Q: What does r²SCAN give for K2AuP [Cmcm, No. 63]?
A: The magnetic moment is 0.00 μB/atom.

Task: estimate the r²SCAN+U+rVV10 result for ZnMoO4 [C2/m, No. 12].
Answer: magnetic moment 0.00 μB/atom

Q: What does r²SCAN give for Sc17RuMo3O36 [P1] (remark: the magnetic order is undecided)?
A: The magnetic moment is 0.05 μB/atom.

Task: estimate the r²SCAN result for Ru2IrO6 [P321, No. 150].
Answer: magnetic moment 0.09 μB/atom

Task: estimate the r²SCAN result for Th3P4-type La3Te4.
Answer: magnetic moment 0.00 μB/atom

Q: What does r²SCAN give for AgBiCl4 [C2/c]?
A: The magnetic moment is 0.00 μB/atom.

Task: estimate the r²SCAN result for Mn5As4 [Cmc21, No. 36].
Answer: magnetic moment 0.41 μB/atom

Q: What does r²SCAN give for LiAg [I41/amd, No. 141]?
A: The magnetic moment is 0.00 μB/atom.

Task: estimate the r²SCAN+U result for II-Ni4Nb2O9.
Answer: magnetic moment 0.00 μB/atom

Q: What does r²SCAN give for CuAlP2S6 [R3, No. 146]?
A: The magnetic moment is 0.00 μB/atom.

Q: What does r²SCAN0 give for Ba9Ca17MgO27 [P3m1, No. 156]?
A: The magnetic moment is 0.00 μB/atom.

Q: What does r²SCAN+rVV10 give for BaAg2SnS4 [I-42m, No. 121]?
A: The magnetic moment is 0.00 μB/atom.

Task: estimate the r²SCAN result for Ce3Th4O14 [C2/m].
Answer: magnetic moment 0.00 μB/atom

Q: What does PBEsol give for CsGaSe3 [P21/c, No. 14]?
A: The magnetic moment is 0.00 μB/atom.

Task: estimate the r²SCAN result for NiAs-type TiSe.
Answer: magnetic moment 0.00 μB/atom

Q: What does HSE06 give for double perovskite Sr2MgUO6?
A: The magnetic moment is 0.00 μB/atom.

Q: What does r²SCAN+rVV10 give for RbHgSb [P63/mmc, No. 194]?
A: The magnetic moment is 0.00 μB/atom.

Task: estimate the r²SCAN result for La2Pd3Sn5 [Ibam, No. 72].
Answer: magnetic moment 0.00 μB/atom

Task: estimate the r²SCAN result for MgRh2Sb [Fm-3m, No. 225].
Answer: magnetic moment 0.21 μB/atom

Q: What does r²SCAN give for LaNbSi3 [P63/mmc, No. 194]?
A: The magnetic moment is 0.00 μB/atom.

Q: What does r²SCAN+rVV10 give for V4SiSe4S4 [I-4m2, No. 119] (remark: the magnetic order is undecided)?
A: The magnetic moment is 0.60 μB/atom.

Task: estimate the r²SCAN result for TaFeSi2 [Pbam].
Answer: magnetic moment 0.00 μB/atom

Q: What does r²SCAN give for Sc6GeS5 [C2/m, No. 12]?
A: The magnetic moment is 0.00 μB/atom.

Task: estimate the r²SCAN result for Cr7Tc [R-3m, No. 166].
Answer: magnetic moment 0.00 μB/atom